Simulation summary

1. Ag2HgSiSe3Te (space group Cm), (010) surface, 4.2 Å film: GGA-PBEsol γ<sub>surf</sub> 0.29 J m⁻²
2. gallium orthotantalate (010) (space group Pbcn), film thickness 11.6 Å: HSE γ<sub>surf</sub> 1.09 J m⁻²
3. ScHfAg (001) (space group Pnma), film thickness 6.0 Å: HSE03 (remark: doubtful: it includes the strain energy of another functional's geometry) γ<sub>surf</sub> 2.18 J m⁻²
4. rh-indium sesquioxide (11-20), film thickness 5.5 Å: PBEsol+D3 (remark: doubtful: it includes the strain energy of another functional's geometry) γ<sub>surf</sub> 1.60 J m⁻²